formula  space group  functional  maximum local moment m_max [Bohr magnetons]  magnetization [T]  magnitude of the spin polarisation P at the Fermi energy [%]  energy by which FM order is favored over the best competing order [meV per magnetic atom]
Cs2Na  P42/mnm  r2SCAN meta-GGA  0.08  0.00  21  18.8